## amorphous indium gallium zinc oxide with an atomic ratio of In:Ga:Zn = 1:2:1, Zn atom (bonded to 5 O; 3.99 Å from the defect) at interstitial H (charge +1; as a hydroxyl; nearest metals Ga at 2.5 Å, Ga at 2.5 Å, Zn at 2.9 Å, In at 3.0 Å and In at 4.0 Å)
DFT (r2SCAN) results
remark: not checked against measurements; a learned potential made the glass; includes a lasting rearrangement of the glass; without the cell's charged background, about 0.2 eV higher per unit of positive charge; with the core hole its sign may differ
initial-state Zn 1s binding energy relative to the average for zinc in the defect-free film: -0.33 eV
initial-state Zn 1s core-level binding energy shift relative to the same atom in the defect-free structure: 0.14 eV

## amorphous GaZnO_x (Ga/Zn = 1/2), Zn atom (bonded to 3 O and 1 H; to 4 O without the defect; 1.69 Å from the defect) at an O vacancy holding two H (charge 0; as two H on metals; the missing O was bonded to 1 Ga and 3 Zn; nearest metals Ga at 1.7 Å, Zn at 2.2 Å, Zn at 2.4 Å, Zn at 2.5 Å and Zn at 3.3 Å)
DFT (r2SCAN) results
remark: not checked against measurements; a learned potential made the glass; includes a lasting rearrangement of the glass; with the core hole its sign may differ
initial-state Zn 1s binding energy relative to the average for zinc in the defect-free film: 0.66 eV
initial-state Zn 1s core-level binding energy shift relative to the same atom in the defect-free structure: 0.68 eV

## amorphous indium gallium zinc oxide with an atomic ratio of In:Ga:Zn = 3:1:2, Zn atom (bonded to 4 O; 2.84 Å from the defect) at interstitial H (charge +1; as a hydroxyl; nearest metals Zn at 2.3 Å, Zn at 2.5 Å, Zn at 2.8 Å, Ga at 3.1 Å and Zn at 3.1 Å)
DFT (r2SCAN) results
remark: not checked against measurements; a learned potential made the glass; without the cell's charged background, about 0.2 eV higher per unit of positive charge; with the core hole its sign may differ
initial-state Zn 1s binding energy relative to the average for zinc in the defect-free film: 0.02 eV
initial-state Zn 1s core-level binding energy shift relative to the same atom in the defect-free structure: 0.10 eV

## amorphous In-Ga-Zn oxide (In:Ga:Zn = 5:1:6), Zn atom (bonded to 4 O; 2.70 Å from the defect) at an O vacancy holding two H (charge 0; as two H on metals; the missing O was bonded to 1 In and 2 Zn; nearest metals Zn at 1.9 Å, In at 2.1 Å, Zn at 2.1 Å, Zn at 2.8 Å and Zn at 3.0 Å)
DFT (r2SCAN) results
remark: not checked against measurements; a learned potential made the glass; includes a lasting rearrangement of the glass; with the core hole its sign may differ
initial-state Zn 1s binding energy relative to the average for zinc in the defect-free film: 0.07 eV
initial-state Zn 1s core-level binding energy shift relative to the same atom in the defect-free structure: 0.11 eV

## amorphous indium gallium zinc oxide with an atomic ratio of In:Ga:Zn = 1:3:6, Zn atom (bonded to 4 O; to 5 O without the defect; 2.08 Å from the defect) at an O vacancy (charge 0; the missing O was bonded to 1 In, 1 Ga and 2 Zn; nearest metals In at 1.6 Å, Ga at 1.9 Å, Zn at 2.1 Å, Zn at 2.1 Å and Zn at 3.5 Å)
DFT (r2SCAN) results
remark: not checked against measurements; a learned potential made the glass; with the core hole its sign may differ
initial-state Zn 1s binding energy relative to the average for zinc in the defect-free film: 0.26 eV
initial-state Zn 1s core-level binding energy shift relative to the same atom in the defect-free structure: 0.55 eV

## amorphous In-Zn oxide (In:Zn = 1:2), Zn atom (bonded to 4 O; to 5 O without the defect; 2.33 Å from the defect) at an O vacancy holding one H (charge +1; as H on metal; the missing O was bonded to 2 In and 2 Zn; nearest metals Zn at 1.9 Å, In at 2.0 Å, Zn at 2.3 Å, In at 2.4 Å and Zn at 3.3 Å)
DFT (r2SCAN) results
remark: not checked against measurements; a learned potential made the glass; without the cell's charged background, about 0.2 eV higher per unit of positive charge; with the core hole its sign may differ
initial-state Zn 1s binding energy relative to the average for zinc in the defect-free film: 0.10 eV
initial-state Zn 1s core-level binding energy shift relative to the same atom in the defect-free structure: 0.23 eV

## amorphous InZnO_x (In/Zn = 2/1), Zn atom (bonded to 4 O and 1 H; to 4 O without the defect; 1.80 Å from the defect) at an O vacancy holding one H (charge +1; as H on metal; the missing O was bonded to 2 In and 1 Zn; nearest metals Zn at 1.8 Å, In at 2.1 Å, In at 2.6 Å, In at 3.7 Å and Zn at 3.8 Å)
DFT (r2SCAN) results
remark: not checked against measurements; a learned potential made the glass; includes a lasting rearrangement of the glass; without the cell's charged background, about 0.2 eV higher per unit of positive charge; with the core hole its sign may differ
initial-state Zn 1s binding energy relative to the average for zinc in the defect-free film: 0.54 eV
initial-state Zn 1s core-level binding energy shift relative to the same atom in the defect-free structure: 0.48 eV

## amorphous indium gallium zinc oxide with an atomic ratio of In:Ga:Zn = 2:1:1, Zn atom (with a share of the trapped electrons; neighbours O at 1.94, 1.95 and 2.20 Å; nearest metal In at 2.61 Å; 4.12 Å from the defect) at interstitial H (charge -1; as a hydroxyl; nearest metals Ga at 2.4 Å, In at 2.5 Å, Ga at 2.7 Å, Zn at 2.7 Å and In at 2.7 Å)
DFT (r2SCAN) results
remark: not checked against measurements; a learned potential made the glass; metals trap two of the electrons, and in HSE06 such forms are almost never as stable as charge +1; includes a lasting rearrangement of the glass; without the cell's charged background, about 0.2 eV higher per unit of positive charge; with the core hole its sign may differ
initial-state Zn 1s binding energy relative to the average for zinc in the defect-free film: 0.81 eV
initial-state Zn 1s core-level binding energy shift relative to the same atom in the defect-free structure: 0.49 eV

## amorphous In-Ga-Zn oxide (In:Ga:Zn = 1:4:1), Zn atom (bonded to 4 O; 2.76 Å from the defect) at an O vacancy (charge 0; the missing O was bonded to 3 Ga; nearest metals Ga at 2.2 Å, Ga at 2.3 Å, Ga at 2.3 Å, Zn at 2.8 Å and Ga at 3.1 Å)
DFT (r2SCAN) results
remark: not checked against measurements; a learned potential made the glass; includes a lasting rearrangement of the glass; with the core hole its sign may differ
initial-state Zn 1s binding energy relative to the average for zinc in the defect-free film: 0.01 eV
initial-state Zn 1s core-level binding energy shift relative to the same atom in the defect-free structure: 0.23 eV

## amorphous indium gallium zinc oxide with an atomic ratio of In:Ga:Zn = 1:1:4, Zn atom (bonded to 4 O; 3.11 Å from the defect) at an O vacancy holding one H (charge +1; as H on metal; the missing O was bonded to 2 In and 2 Zn; nearest metals In at 1.9 Å, Zn at 2.0 Å, Zn at 2.2 Å, In at 3.0 Å and Ga at 3.0 Å)
DFT (r2SCAN) results
remark: not checked against measurements; a learned potential made the glass; without the cell's charged background, about 0.2 eV higher per unit of positive charge; with the core hole its sign may differ
initial-state Zn 1s binding energy relative to the average for zinc in the defect-free film: 0.00 eV
initial-state Zn 1s core-level binding energy shift relative to the same atom in the defect-free structure: 0.07 eV

## amorphous indium gallium zinc oxide with an atomic ratio of In:Ga:Zn = 1:3:2, Zn atom (bonded to 5 O; 2.84 Å from the defect) at interstitial H (charge -1; as a hydroxyl; nearest metals Ga at 2.4 Å, Zn at 2.5 Å, In at 2.6 Å, Zn at 2.8 Å and Zn at 2.8 Å)
DFT (r2SCAN) results
remark: not checked against measurements; a learned potential made the glass; metals trap two of the electrons, and in HSE06 such forms are almost never as stable as charge +1; without the cell's charged background, about 0.2 eV higher per unit of positive charge; with the core hole its sign may differ
initial-state Zn 1s binding energy relative to the average for zinc in the defect-free film: 0.23 eV
initial-state Zn 1s core-level binding energy shift relative to the same atom in the defect-free structure: 0.19 eV

## amorphous indium gallium zinc oxide with an atomic ratio of In:Ga:Zn = 4:1:1, Zn atom (bonded to 4 O; 3.41 Å from the defect) at an O vacancy holding two H (charge 0; as two H on metals; the missing O was bonded to 4 In; nearest metals In at 2.1 Å, In at 2.2 Å, In at 2.3 Å, In at 2.4 Å and Ga at 3.2 Å)
DFT (r2SCAN) results
remark: not checked against measurements; a learned potential made the glass; with the core hole its sign may differ
initial-state Zn 1s binding energy relative to the average for zinc in the defect-free film: -0.38 eV
initial-state Zn 1s core-level binding energy shift relative to the same atom in the defect-free structure: -0.07 eV

## amorphous GaZnO_x (Ga/Zn = 1/1), Zn atom (bonded to 4 O; 3.84 Å from the defect) at an O vacancy holding one H (charge -1; as H on metal; the missing O was bonded to 2 Ga and 1 Zn; nearest metals Ga at 1.4 Å, Ga at 2.0 Å, Zn at 2.0 Å, Ga at 3.3 Å and Ga at 3.5 Å)
DFT (r2SCAN) results
remark: not checked against measurements; a learned potential made the glass; metals trap two of the electrons; includes a lasting rearrangement of the glass; without the cell's charged background, about 0.2 eV higher per unit of positive charge; with the core hole its sign may differ
initial-state Zn 1s binding energy relative to the average for zinc in the defect-free film: 0.03 eV
initial-state Zn 1s core-level binding energy shift relative to the same atom in the defect-free structure: 0.14 eV

## amorphous GaZnO_x (Ga/Zn = 2/1), Zn atom (bonded to 4 O; 2.80 Å from the defect) at an O vacancy (charge +2; the missing O was bonded to 2 Ga and 2 Zn; nearest metals Ga at 2.2 Å, Zn at 2.4 Å, Ga at 2.4 Å, Zn at 2.7 Å and Zn at 2.8 Å)
DFT (r2SCAN) results
remark: not checked against measurements; a learned potential made the glass; without the cell's charged background, about 0.2 eV higher per unit of positive charge; with the core hole its sign may differ
initial-state Zn 1s binding energy relative to the average for zinc in the defect-free film: -0.18 eV
initial-state Zn 1s core-level binding energy shift relative to the same atom in the defect-free structure: -0.12 eV

## amorphous InZnO_x (In/Zn = 1/3), Zn atom (bonded to 4 O; 2.68 Å from the defect) at an O vacancy holding two H (charge 0; as two H on metals; the missing O was bonded to 4 Zn; nearest metals Zn at 1.7 Å, Zn at 2.0 Å, Zn at 2.5 Å, Zn at 3.1 Å and Zn at 3.4 Å)
DFT (r2SCAN) results
remark: not checked against measurements; a learned potential made the glass; includes a lasting rearrangement of the glass; with the core hole its sign may differ
initial-state Zn 1s binding energy relative to the average for zinc in the defect-free film: 0.00 eV
initial-state Zn 1s core-level binding energy shift relative to the same atom in the defect-free structure: 0.01 eV

## amorphous indium gallium zinc oxide with an atomic ratio of In:Ga:Zn = 1:1:2, Zn atom (bonded to 3 O and 1 H; to 4 O without the defect; 1.87 Å from the defect) at an O vacancy holding two H (charge 0; as two H on metals; the missing O was bonded to 1 Ga and 2 Zn; nearest metals Ga at 1.9 Å, Zn at 1.9 Å, Zn at 2.1 Å, Zn at 3.1 Å and Ga at 3.3 Å)
DFT (r2SCAN) results
remark: not checked against measurements; a learned potential made the glass; with the core hole its sign may differ
initial-state Zn 1s binding energy relative to the average for zinc in the defect-free film: 0.36 eV
initial-state Zn 1s core-level binding energy shift relative to the same atom in the defect-free structure: 0.81 eV

## amorphous indium gallium zinc oxide with an atomic ratio of In:Ga:Zn = 3:1:1, Zn atom (bonded to 3 O; to 4 O without the defect; 2.48 Å from the defect) at an O vacancy (charge 0; the missing O was bonded to 3 In and 1 Zn; nearest metals In at 2.0 Å, In at 2.1 Å, Zn at 2.5 Å, In at 2.7 Å and Zn at 2.9 Å)
DFT (r2SCAN) results
remark: not checked against measurements; a learned potential made the glass; it may ionize in a larger cell; with the core hole its sign may differ
initial-state Zn 1s binding energy relative to the average for zinc in the defect-free film: 0.66 eV
initial-state Zn 1s core-level binding energy shift relative to the same atom in the defect-free structure: 0.67 eV

## amorphous Ga-Zn oxide (Ga:Zn = 1:5), Zn atom (bonded to 4 O; 3.86 Å from the defect) at an O vacancy holding one H (charge +1; as H on metal; the missing O was bonded to 1 Ga and 2 Zn; nearest metals Zn at 1.7 Å, Zn at 1.9 Å, Ga at 2.4 Å, Zn at 2.8 Å and Zn at 2.8 Å)
DFT (r2SCAN) results
remark: not checked against measurements; a learned potential made the glass; without the cell's charged background, about 0.2 eV higher per unit of positive charge; with the core hole its sign may differ
initial-state Zn 1s binding energy relative to the average for zinc in the defect-free film: -0.08 eV
initial-state Zn 1s core-level binding energy shift relative to the same atom in the defect-free structure: 0.14 eV

## amorphous indium gallium zinc oxide with an atomic ratio of In:Ga:Zn = 2:3:1, Zn atom (bonded to 3 O and 1 H; to 4 O without the defect; 1.69 Å from the defect) at interstitial H (charge -1; as H on metal; nearest metals Ga at 1.7 Å, Zn at 1.7 Å, Ga at 2.5 Å, In at 3.5 Å and In at 3.6 Å)
DFT (r2SCAN) results
remark: not checked against measurements; a learned potential made the glass; usually not the lowest form at this charge; includes a lasting rearrangement of the glass; without the cell's charged background, about 0.2 eV higher per unit of positive charge; with the core hole its sign may differ
initial-state Zn 1s binding energy relative to the average for zinc in the defect-free film: 0.71 eV
initial-state Zn 1s core-level binding energy shift relative to the same atom in the defect-free structure: 0.54 eV

## amorphous In-Zn oxide (In:Zn = 1:5), Zn atom (bonded to 4 O; 3.68 Å from the defect) at an O vacancy holding one H (charge -1; as H on metal; the missing O was bonded to 1 In and 3 Zn; nearest metals Zn at 1.9 Å, Zn at 2.0 Å, Zn at 2.1 Å, In at 2.6 Å and Zn at 3.1 Å)
DFT (r2SCAN) results
remark: not checked against measurements; a learned potential made the glass; metals trap two of the electrons, and in HSE06 such forms are almost never as stable as charge +1; without the cell's charged background, about 0.2 eV higher per unit of positive charge; with the core hole its sign may differ
initial-state Zn 1s binding energy relative to the average for zinc in the defect-free film: -0.23 eV
initial-state Zn 1s core-level binding energy shift relative to the same atom in the defect-free structure: 0.08 eV

## amorphous InZnO_x (In/Zn = 1/1), Zn atom (bonded to 4 O; 3.08 Å from the defect) at an O vacancy holding one H (charge +1; as H on metal; the missing O was bonded to 1 In and 3 Zn; nearest metals In at 1.8 Å, Zn at 2.1 Å, Zn at 2.3 Å, Zn at 3.1 Å and Zn at 3.3 Å)
DFT (r2SCAN) results
remark: not checked against measurements; a learned potential made the glass; includes a lasting rearrangement of the glass; without the cell's charged background, about 0.2 eV higher per unit of positive charge; with the core hole its sign may differ
initial-state Zn 1s binding energy relative to the average for zinc in the defect-free film: 0.50 eV
initial-state Zn 1s core-level binding energy shift relative to the same atom in the defect-free structure: 0.35 eV

## amorphous InZnO_x (In/Zn = 5/1), Zn atom (bonded to 4 O; 2.71 Å from the defect) at an O vacancy (charge 0; the missing O was bonded to 2 In and 1 Zn; nearest metals Zn at 1.7 Å, In at 2.1 Å, In at 2.5 Å, Zn at 2.7 Å and In at 3.0 Å)
DFT (r2SCAN) results
remark: not checked against measurements; a learned potential made the glass; it may ionize in a larger cell; with the core hole its sign may differ
initial-state Zn 1s binding energy relative to the average for zinc in the defect-free film: 0.37 eV
initial-state Zn 1s core-level binding energy shift relative to the same atom in the defect-free structure: 0.48 eV

## amorphous In-Ga-Zn oxide (In:Ga:Zn = 2:1:3), Zn atom (bonded to 4 O; 3.24 Å from the defect) at interstitial H (charge -1; as a hydroxyl; nearest metals Zn at 2.4 Å, Ga at 2.4 Å, Zn at 2.4 Å, Zn at 2.7 Å and Ga at 3.1 Å)
DFT (r2SCAN) results
remark: not checked against measurements; a learned potential made the glass; it may ionize in a larger cell; metals trap two of the electrons, and in HSE06 such forms are almost never as stable as charge +1; without the cell's charged background, about 0.2 eV higher per unit of positive charge; with the core hole its sign may differ
initial-state Zn 1s binding energy relative to the average for zinc in the defect-free film: -0.25 eV
initial-state Zn 1s core-level binding energy shift relative to the same atom in the defect-free structure: -0.02 eV

## amorphous GaZnO_x (Ga/Zn = 5/1), Zn atom (bonded to 4 O; to 5 O without the defect; 3.46 Å from the defect) at an O vacancy (charge 0; the missing O was bonded to 3 Ga; nearest metals Ga at 1.5 Å, Ga at 1.7 Å, Ga at 2.9 Å, Ga at 3.0 Å and Zn at 3.5 Å)
DFT (r2SCAN) results
remark: not checked against measurements; a learned potential made the glass; with the core hole its sign may differ
initial-state Zn 1s binding energy relative to the average for zinc in the defect-free film: 0.46 eV
initial-state Zn 1s core-level binding energy shift relative to the same atom in the defect-free structure: 0.49 eV

## a-InGaZnO4 cooled at a rate of 3 × 10¹² K/s, Zn atom (bonded to 4 O; 3.62 Å from the defect) at an O vacancy with one H 2.2 Å away (charge -1; as H on metal; the missing O was bonded to 2 Ga and 1 Zn; the metals nearest to the vacant site are Ga at 1.6 Å, Ga at 1.6 Å, Zn at 2.1 Å, Ga at 3.2 Å and Zn at 3.4 Å)
DFT (r2SCAN) results
remark: not checked against measurements; a learned potential made the glass; metals trap two of the electrons, and in HSE06 such forms are almost never as stable as charge +1; without the cell's charged background, about 0.2 eV higher per unit of positive charge; with the core hole its sign may differ
initial-state Zn 1s binding energy relative to the average for zinc in the defect-free film: -0.21 eV
initial-state Zn 1s core-level binding energy shift relative to the same atom in the defect-free structure: -0.06 eV